| Crystal | Symmetry | System | Functional | Remark | Result |
|---|---|---|---|---|---|
| Re | P6_3/mmc | C_i center, energetically preferred site, surrounded by 6 Re, C chemical potential set by diamond | r2SCAN | this method missed its lab check on heats of solution | solution energy E_sol excluding zero-point energy 0.14 eV |
| ZrB2 | P6/mmm | Re_Zr center | RPBE on r2SCAN geometries | not checked against measurements; may not be converged with the cell's size | solution energy of Re relative to bulk Re and bulk Zr 3.82 eV |
| Ni2Al3 | P-3m1 | In on Ni's site | RPBE on r2SCAN geometries | not checked against measurements | solution energy of In relative to bulk In and bulk Ni 2.89 eV |
| extra yttrium atom in organosilicate glass (SiCOH) with one methyl group per three Si | - | q = +2, midgap Fermi level, mean over the most stable site in each supercell | PBEsol on r2SCAN geometries | not checked against measurements; the glass is a bond-switching model | heat of solution relative to bulk Y 0.71 eV; incorporation energy relative to an isolated Y atom -3.90 eV |
| an extra Y atom in amorphous W39Si23N38 | - | relaxed from the largest voids, mean over sites | r2SCAN | not checked against measurements; a learned potential made the glass; an estimate, as the glass settled further at some sites; the glass settled further at some sites | heat of solution relative to bulk Y -2.40 eV |
| Ta2C | P-3m1 | Os_C center | RPBE on r2SCAN geometries | not checked against measurements | heat of solution of osmium (references: bulk Os, diamond-phase carbon) 7.33 eV |
| MoSi2 | I4/mmm | vanadium atom occupying a silicon lattice site, chemical potentials bounded by the elemental phases or spontaneous vacancy formation, competing compounds not considered | optB86b-vdW on r2SCAN geometries | not checked against measurements; may not be converged with the cell's size | defect formation energy of dissolved V, Mo-rich chemical potentials, bulk V reference 1.13 eV; defect formation energy of dissolved V, Si-rich chemical potentials, bulk V reference 1.82 eV |
| Ta interstitial in hydrogenated amorphous silicon nitride (a-SiN:H, 20 at.% H) | - | q = +2, midgap Fermi level, mean over the most stable site in each supercell | r2SCAN+rVV10 on r2SCAN geometries | not checked against measurements; the glass is a bond-switching model; the glass settled further in some cells | heat of solution relative to bulk Ta 3.11 eV; incorporation energy relative to an isolated Ta atom -5.19 eV |